Relaxed structures from a DFT study of the Nb vacancy on Nb/Si-terminated C40 NbSi2(11-20)

They can include metastable forms and reference structures, such as a clean host or a free molecule. Learned potentials proposed many of the starting structures, and made any amorphous part.

A slab (Nb47Si96), relaxed in r2SCAN with the first 48 atoms held:
143
Lattice="13.1637 -8.3039 0 13.1637 8.3039 0 0 0 23" pbc="T T F"
Si 12.067 -5.468 6.5
Si 5.485 -2.836 6.5
Si 12.067 -2.836 6.5
Si 18.649 -2.836 6.5
Nb 5.485 0 6.5
Nb 12.067 0 6.5
Nb 18.649 0 6.5
Nb 25.23 0 6.5
Si 5.485 2.836 6.5
Si 12.067 2.836 6.5
Si 18.649 2.836 6.5
Si 12.067 5.468 6.5
Si 9.873 -4.81 7.64
Si 16.455 -4.81 7.64
Si 7.679 -3.494 7.64
Si 14.261 -3.494 7.64
Si 9.873 3.494 7.64
Si 16.455 3.494 7.64
Si 7.679 4.81 7.64
Si 14.261 4.81 7.64
Nb 14.261 -6.228 7.699
Nb 3.291 -2.076 7.699
Nb 9.873 -2.076 7.699
Nb 16.455 -2.076 7.699
Nb 7.679 2.076 7.699
Nb 14.261 2.076 7.699
Nb 20.843 2.076 7.699
Nb 9.873 6.228 7.699
Si 1.097 -0.658 7.757
Si 7.679 -0.658 7.757
Si 14.261 -0.658 7.757
Si 20.843 -0.658 7.757
Si 3.291 0.658 7.757
Si 9.873 0.658 7.757
Si 16.455 0.658 7.757
Si 23.036 0.658 7.757
Si 12.067 -6.988 8.897
Nb 12.067 -4.152 8.897
Nb 18.649 -4.152 8.897
Si 5.485 -1.316 8.897
Si 12.067 -1.316 8.897
Si 18.649 -1.316 8.897
Si 5.485 1.316 8.897
Si 12.067 1.316 8.897
Si 18.649 1.316 8.897
Nb 12.067 4.152 8.897
Nb 18.649 4.152 8.897
Si 12.067 6.988 8.897
Si 16.437 -3.459 10.046
Si 3.292 -0.679 9.97
Si 9.88 -0.66 9.986
Si 16.455 -0.658 9.984
Si 23.042 -0.66 9.983
Si 1.089 0.654 9.973
Si 7.671 0.663 9.971
Si 14.25 0.653 9.994
Si 20.84 0.665 9.979
Nb 9.875 -6.221 10.089
Nb 16.459 -6.223 10.093
Si 7.69 -4.814 10.093
Si 14.273 -4.819 10.069
Si 9.855 -3.481 10.088
Nb 7.673 -2.068 10.109
Nb 14.251 -2.083 10.09
Nb 20.838 -2.072 10.104
Nb 9.881 2.077 10.098
Nb 16.451 2.073 10.09
Si 7.714 3.5 10.058
Si 14.269 3.477 10.103
Si 9.868 4.828 10.098
Si 16.435 4.808 10.086
Nb 14.256 6.222 10.086
Si 12.065 -5.46 11.318
Si 5.492 -2.859 11.317
Si 12.058 -2.823 11.323
Si 18.64 -2.829 11.333
Nb 5.481 -0.009 11.271
Nb 12.064 0.003 11.347
Nb 18.66 0.007 11.31
Nb 25.232 -0.003 11.314
Si 5.55 2.843 11.272
Si 12.053 2.841 11.343
Si 18.635 2.837 11.316
Si 12.09 5.459 11.336
Si 16.506 -4.7 12.233
Nb 14.3 -6.228 12.428
Si 9.858 -4.791 12.418
Si 7.681 -3.493 12.438
Si 14.235 -3.537 12.392
Si 3.22 0.552 12.357
Nb 7.703 2.071 12.386
Si 9.859 3.524 12.421
Si 16.433 3.481 12.431
Si 14.274 4.804 12.437
Si 20.792 -3.486 12.501
Nb 9.832 -2.055 12.483
Nb 16.409 -2.101 12.51
Nb 23.033 -2.071 12.457
Si 20.861 -0.674 12.519
Si 1.094 -0.637 12.523
Si 16.46 0.637 12.541
Si 23.035 0.649 12.536
Si 9.86 0.703 12.521
Nb 14.264 2.052 12.493
Nb 20.86 2.077 12.466
Nb 16.435 6.209 12.473
Si 14.269 -0.664 12.556
Si 7.63 -0.618 12.576
Si 18.694 -1.375 13.632
Si 12.036 -6.888 13.654
Nb 12.041 -4.161 13.668
Si 5.502 -1.461 13.707
Si 18.665 1.354 13.743
Nb 18.642 4.122 13.678
Nb 12.09 4.165 13.691
Si 12.132 -1.439 13.783
Si 12.037 1.423 13.816
Nb 4.841 2.02 13.777
Si 12.066 6.904 13.794
Si 16.414 -4.197 14.565
Si 10.051 -0.554 14.649
Si 3.534 -0.382 14.609
Si 7.123 0.896 14.62
Si 7.319 3.515 14.58
Nb 14.469 -2.248 14.7
Si 20.845 0.592 14.722
Nb 14.468 6.374 14.746
Si 14.053 -7.583 14.805
Nb 20.933 -2.078 14.783
Nb 7.789 -1.999 14.823
Si 16.458 -0.606 14.775
Si 23.059 -0.622 14.781
Si 14.229 0.531 14.799
Nb 9.649 2.071 14.791
Nb 16.377 2.054 14.755
Nb 22.956 2.078 14.755
Si 9.833 4.766 14.78
Si 14.153 -5.111 14.876
Si 7.701 -4.779 14.857
Si 9.829 -3.502 14.853
Si 14.314 3.554 14.872
Si 16.459 4.814 14.885
Si 8.552 0.119 16.317

A slab (Nb47Si96), relaxed in r2SCAN with the first 48 atoms held:
143
Lattice="13.1637 -8.3039 0 13.1637 8.3039 0 0 0 23" pbc="T T F"
Si 12.067 -5.468 6.5
Si 5.485 -2.836 6.5
Si 12.067 -2.836 6.5
Si 18.649 -2.836 6.5
Nb 5.485 0 6.5
Nb 12.067 0 6.5
Nb 18.649 0 6.5
Nb 25.23 0 6.5
Si 5.485 2.836 6.5
Si 12.067 2.836 6.5
Si 18.649 2.836 6.5
Si 12.067 5.468 6.5
Si 9.873 -4.81 7.64
Si 16.455 -4.81 7.64
Si 7.679 -3.494 7.64
Si 14.261 -3.494 7.64
Si 9.873 3.494 7.64
Si 16.455 3.494 7.64
Si 7.679 4.81 7.64
Si 14.261 4.81 7.64
Nb 14.261 -6.228 7.699
Nb 3.291 -2.076 7.699
Nb 9.873 -2.076 7.699
Nb 16.455 -2.076 7.699
Nb 7.679 2.076 7.699
Nb 14.261 2.076 7.699
Nb 20.843 2.076 7.699
Nb 9.873 6.228 7.699
Si 1.097 -0.658 7.757
Si 7.679 -0.658 7.757
Si 14.261 -0.658 7.757
Si 20.843 -0.658 7.757
Si 3.291 0.658 7.757
Si 9.873 0.658 7.757
Si 16.455 0.658 7.757
Si 23.036 0.658 7.757
Si 12.067 -6.988 8.897
Nb 12.067 -4.152 8.897
Nb 18.649 -4.152 8.897
Si 5.485 -1.316 8.897
Si 12.067 -1.316 8.897
Si 18.649 -1.316 8.897
Si 5.485 1.316 8.897
Si 12.067 1.316 8.897
Si 18.649 1.316 8.897
Nb 12.067 4.152 8.897
Nb 18.649 4.152 8.897
Si 12.067 6.988 8.897
Si 3.299 -0.658 9.985
Si 9.881 -0.658 9.981
Si 16.459 -0.669 9.985
Si 23.034 -0.658 9.982
Si 1.095 0.65 9.979
Si 7.678 0.663 9.986
Si 14.265 0.665 9.959
Si 20.824 0.661 10.006
Si 14.298 3.5 10.042
Nb 9.874 -6.226 10.087
Si 7.695 -4.81 10.093
Si 14.271 -4.827 10.107
Si 9.864 -3.479 10.1
Si 16.444 -3.5 10.099
Nb 7.681 -2.069 10.092
Nb 14.254 -2.108 10.052
Nb 20.831 -2.074 10.099
Nb 3.297 2.072 10.079
Nb 9.88 2.079 10.098
Si 7.691 3.483 10.091
Si 9.852 4.825 10.085
Si 16.461 4.813 10.114
Nb 14.263 6.222 10.075
Nb 16.474 2.053 10.15
Si 12.055 -5.475 11.319
Si 12.099 -2.859 11.348
Si 18.664 -2.856 11.332
Si 5.511 -2.838 11.326
Nb 5.494 -0.003 11.331
Nb 12.058 -0.011 11.302
Nb 25.228 -0.002 11.323
Si 5.483 2.832 11.32
Si 18.651 2.849 11.342
Si 12.053 2.894 11.278
Si 12.07 5.482 11.299
Nb 18.593 0.01 11.375
Si 14.3 -0.802 12.194
Nb 14.283 2.104 12.346
Nb 14.289 -6.264 12.435
Si 9.863 -4.798 12.414
Si 16.444 -4.803 12.413
Si 7.724 -3.479 12.43
Nb 16.459 -2.086 12.428
Nb 23.014 -2.057 12.445
Si 9.859 3.517 12.424
Si 16.486 3.541 12.423
Si 7.689 4.813 12.434
Si 14.277 4.799 12.399
Si 14.268 -3.557 12.469
Nb 3.276 -2.063 12.455
Nb 9.915 -2.053 12.488
Si 1.103 -0.67 12.528
Si 7.697 -0.665 12.543
Si 3.296 0.651 12.534
Si 23.025 0.653 12.526
Nb 7.705 2.067 12.461
Nb 20.867 2.084 12.462
Si 20.811 -0.657 12.559
Si 9.866 0.65 12.574
Si 16.461 0.658 12.773
Si 11.995 1.467 13.491
Nb 12.032 -4.197 13.677
Nb 18.663 -4.177 13.678
Nb 12.062 4.165 13.672
Nb 18.698 4.196 13.688
Si 12.101 -6.934 13.751
Si 5.464 -1.369 13.766
Si 5.516 1.379 13.753
Si 18.634 1.531 13.768
Si 12.043 6.908 13.752
Si 18.552 -1.388 13.861
Si 12.161 -1.5 13.99
Nb 14.242 0.28 14.371
Nb 16.369 -6.2 14.734
Si 23.014 -0.605 14.746
Si 1.088 0.589 14.743
Si 20.783 0.629 14.746
Nb 22.966 2.077 14.742
Si 14.325 3.298 14.697
Nb 14.355 6.159 14.736
Si 14.239 -4.826 14.809
Si 16.405 -3.46 14.777
Nb 7.773 -2.051 14.766
Nb 20.883 -2.081 14.767
Si 3.287 -0.608 14.752
Si 9.953 -0.621 14.829
Si 7.752 0.617 14.759
Nb 9.916 2.136 14.823
Si 7.74 3.47 14.839
Si 16.486 4.808 14.849
Si 9.835 4.886 14.832
Si 7.736 -4.793 14.871
Si 9.863 -3.465 14.882
Si 16.417 -1.09 15.013
Si 12.471 2.03 15.728

A slab (Nb47Si96), relaxed in r2SCAN with the first 48 atoms held:
143
Lattice="13.1637 -8.3039 0 13.1637 8.3039 0 0 0 23" pbc="T T F"
Si 12.067 -5.468 6.5
Si 5.485 -2.836 6.5
Si 12.067 -2.836 6.5
Si 18.649 -2.836 6.5
Nb 5.485 0 6.5
Nb 12.067 0 6.5
Nb 18.649 0 6.5
Nb 25.23 0 6.5
Si 5.485 2.836 6.5
Si 12.067 2.836 6.5
Si 18.649 2.836 6.5
Si 12.067 5.468 6.5
Si 9.873 -4.81 7.64
Si 16.455 -4.81 7.64
Si 7.679 -3.494 7.64
Si 14.261 -3.494 7.64
Si 9.873 3.494 7.64
Si 16.455 3.494 7.64
Si 7.679 4.81 7.64
Si 14.261 4.81 7.64
Nb 14.261 -6.228 7.699
Nb 3.291 -2.076 7.699
Nb 9.873 -2.076 7.699
Nb 16.455 -2.076 7.699
Nb 7.679 2.076 7.699
Nb 14.261 2.076 7.699
Nb 20.843 2.076 7.699
Nb 9.873 6.228 7.699
Si 1.097 -0.658 7.757
Si 7.679 -0.658 7.757
Si 14.261 -0.658 7.757
Si 20.843 -0.658 7.757
Si 3.291 0.658 7.757
Si 9.873 0.658 7.757
Si 16.455 0.658 7.757
Si 23.036 0.658 7.757
Si 12.067 -6.988 8.897
Nb 12.067 -4.152 8.897
Nb 18.649 -4.152 8.897
Si 5.485 -1.316 8.897
Si 12.067 -1.316 8.897
Si 18.649 -1.316 8.897
Si 5.485 1.316 8.897
Si 12.067 1.316 8.897
Si 18.649 1.316 8.897
Nb 12.067 4.152 8.897
Nb 18.649 4.152 8.897
Si 12.067 6.988 8.897
Si 16.417 -3.5 10.042
Si 9.892 -0.661 10.006
Si 16.45 -0.665 9.959
Si 23.037 -0.663 9.986
Si 3.293 -0.65 9.979
Si 1.089 0.658 9.985
Si 7.681 0.658 9.982
Si 14.256 0.669 9.985
Si 20.835 0.658 9.981
Nb 16.452 -6.222 10.075
Si 7.688 -4.825 10.1
Si 14.254 -4.813 10.113
Si 9.857 -3.494 10.093
Nb 7.678 -2.078 10.087
Nb 20.835 -2.079 10.098
Nb 9.885 2.074 10.099
Nb 16.461 2.108 10.052
Nb 23.034 2.069 10.092
Si 7.699 3.479 10.085
Si 14.271 3.5 10.099
Si 9.861 4.821 10.09
Si 16.445 4.827 10.107
Nb 14.255 6.232 10.079
Nb 14.242 -2.053 10.151
Si 12.04 -5.466 11.326
Si 18.662 -2.894 11.278
Si 5.497 -2.829 11.319
Si 12.064 -2.849 11.342
Nb 5.487 0.003 11.323
Nb 18.657 0.01 11.302
Nb 25.221 0.003 11.331
Si 5.481 2.821 11.299
Si 12.051 2.856 11.332
Si 18.616 2.859 11.348
Si 12.069 5.472 11.319
Nb 12.122 -0.01 11.375
Si 16.416 0.802 12.194
Nb 16.432 -2.104 12.346
Si 9.827 -4.825 12.43
Si 16.439 -4.799 12.399
Si 7.688 -3.506 12.414
Si 14.229 -3.541 12.423
Nb 3.263 -2.039 12.435
Nb 7.702 2.057 12.445
Nb 14.257 2.087 12.428
Si 9.863 3.491 12.434
Si 7.692 4.787 12.424
Si 14.271 4.803 12.413
Nb 14.275 -6.241 12.455
Nb 9.848 -2.084 12.462
Nb 23.01 -2.066 12.461
Si 1.092 -0.651 12.534
Si 7.691 -0.653 12.526
Si 3.285 0.67 12.528
Si 23.018 0.665 12.542
Nb 20.8 2.053 12.488
Si 16.447 3.557 12.469
Si 20.849 -0.65 12.574
Si 9.904 0.657 12.559
Si 14.254 -0.658 12.773
Si 18.72 -1.466 13.492
Nb 12.017 -4.196 13.688
Nb 18.653 -4.165 13.672
Nb 12.052 4.178 13.677
Nb 18.683 4.197 13.677
Si 12.088 -6.935 13.766
Si 12.081 -1.532 13.768
Si 5.45 -1.37 13.751
Si 5.508 1.395 13.752
Si 12.035 6.925 13.753
Si 12.163 1.39 13.861
Si 18.554 1.5 13.99
Nb 16.473 -0.281 14.371
Nb 16.36 -6.159 14.735
Si 16.389 -3.297 14.696
Nb 7.749 -2.077 14.742
Si 3.3 -0.589 14.743
Si 9.932 -0.629 14.746
Si 7.701 0.604 14.746
Nb 14.347 6.2 14.734
Si 14.23 -4.808 14.849
Nb 20.799 -2.136 14.823
Si 22.963 -0.617 14.759
Si 1.101 0.608 14.752
Si 20.762 0.621 14.829
Nb 9.832 2.082 14.767
Nb 22.943 2.051 14.766
Si 7.716 3.419 14.832
Si 14.31 3.461 14.777
Si 9.812 4.834 14.838
Si 16.476 4.827 14.808
Si 7.689 -4.838 14.882
Si 9.816 -3.511 14.871
Si 14.299 1.091 15.012
Si 18.245 -2.033 15.729

A slab (Nb47Si96), relaxed in r2SCAN with the first 48 atoms held:
143
Lattice="13.1637 -8.3039 0 13.1637 8.3039 0 0 0 23" pbc="T T F"
Si 12.067 -5.468 6.5
Si 5.485 -2.836 6.5
Si 12.067 -2.836 6.5
Si 18.649 -2.836 6.5
Nb 5.485 0 6.5
Nb 12.067 0 6.5
Nb 18.649 0 6.5
Nb 25.23 0 6.5
Si 5.485 2.836 6.5
Si 12.067 2.836 6.5
Si 18.649 2.836 6.5
Si 12.067 5.468 6.5
Si 9.873 -4.81 7.64
Si 16.455 -4.81 7.64
Si 7.679 -3.494 7.64
Si 14.261 -3.494 7.64
Si 9.873 3.494 7.64
Si 16.455 3.494 7.64
Si 7.679 4.81 7.64
Si 14.261 4.81 7.64
Nb 14.261 -6.228 7.699
Nb 3.291 -2.076 7.699
Nb 9.873 -2.076 7.699
Nb 16.455 -2.076 7.699
Nb 7.679 2.076 7.699
Nb 14.261 2.076 7.699
Nb 20.843 2.076 7.699
Nb 9.873 6.228 7.699
Si 1.097 -0.658 7.757
Si 7.679 -0.658 7.757
Si 14.261 -0.658 7.757
Si 20.843 -0.658 7.757
Si 3.291 0.658 7.757
Si 9.873 0.658 7.757
Si 16.455 0.658 7.757
Si 23.036 0.658 7.757
Si 12.067 -6.988 8.897
Nb 12.067 -4.152 8.897
Nb 18.649 -4.152 8.897
Si 5.485 -1.316 8.897
Si 12.067 -1.316 8.897
Si 18.649 -1.316 8.897
Si 5.485 1.316 8.897
Si 12.067 1.316 8.897
Si 18.649 1.316 8.897
Nb 12.067 4.152 8.897
Nb 18.649 4.152 8.897
Si 12.067 6.988 8.897
Si 16.443 -3.437 10.018
Si 3.295 -0.709 9.956
Si 9.878 -0.659 9.976
Si 16.452 -0.654 9.982
Si 23.04 -0.658 9.981
Si 1.091 0.653 9.984
Si 7.679 0.682 9.97
Si 14.247 0.656 9.989
Si 20.841 0.667 9.978
Nb 9.875 -6.222 10.086
Si 7.687 -4.815 10.089
Si 14.276 -4.829 10.066
Si 9.849 -3.484 10.084
Nb 7.666 -2.079 10.083
Nb 14.247 -2.085 10.085
Nb 20.84 -2.072 10.108
Nb 9.881 2.076 10.097
Nb 16.451 2.07 10.079
Si 7.723 3.495 10.078
Si 14.269 3.479 10.096
Si 9.868 4.829 10.098
Si 16.439 4.813 10.103
Nb 14.251 6.216 10.092
Nb 3.323 2.069 10.153
Nb 5.487 0.026 11.239
Si 12.064 -5.458 11.319
Si 12.052 -2.835 11.292
Si 18.644 -2.797 11.337
Nb 12.053 -0.008 11.337
Nb 18.655 0.018 11.309
Nb 25.225 -0.002 11.312
Si 12.047 2.84 11.333
Si 18.636 2.846 11.303
Si 5.611 2.909 11.258
Si 12.078 5.453 11.325
Si 5.476 -2.821 11.359
Si 16.337 -4.601 12.148
Si 7.752 -0.694 12.343
Si 3.129 0.433 12.261
Si 9.84 -4.791 12.409
Si 7.659 -3.482 12.439
Si 14.184 -3.488 12.412
Nb 23.036 -2.053 12.443
Nb 20.851 2.079 12.445
Si 9.834 3.523 12.406
Si 16.43 3.466 12.417
Si 14.262 4.794 12.442
Nb 14.29 -6.234 12.461
Si 20.776 -3.464 12.534
Nb 9.872 -2.072 12.466
Nb 16.404 -2.078 12.483
Si 14.258 -0.676 12.538
Si 20.86 -0.66 12.517
Si 16.449 0.634 12.54
Si 9.864 0.687 12.54
Si 23.028 0.671 12.534
Nb 14.263 2.05 12.474
Nb 7.674 2.057 12.542
Nb 16.419 6.182 12.532
Si 14.197 7.611 12.559
Nb 4.548 2.091 13.499
Si 12.027 -6.871 13.643
Si 18.683 -1.351 13.634
Nb 12.002 -4.147 13.671
Si 18.665 1.332 13.74
Nb 12.069 4.145 13.676
Nb 18.618 4.083 13.707
Si 12.092 -1.401 13.797
Si 12.096 1.374 13.777
Si 12.028 6.892 13.81
Si 6.125 0.078 13.863
Si 16.288 -4.205 14.553
Si 3.412 -0.248 14.609
Nb 14.405 -2.241 14.711
Nb 7.629 -2.002 14.704
Si 4.988 -1.928 14.743
Si 9.894 -0.619 14.746
Si 20.866 0.641 14.725
Nb 16.368 2.03 14.748
Nb 9.836 2.156 14.734
Si 7.571 3.619 14.682
Si 14.056 -7.623 14.842
Nb 9.816 -6.189 14.752
Si 7.715 -4.782 14.834
Nb 20.917 -2.031 14.78
Si 16.438 -0.646 14.777
Si 23.042 -0.595 14.785
Si 14.236 0.522 14.772
Si 9.82 4.827 14.796
Nb 14.36 6.318 14.771
Si 14.06 -5.141 14.923
Si 9.788 -3.421 14.863
Si 14.224 3.448 14.881
Si 16.341 4.696 14.91
Si 7.918 0.65 15.248
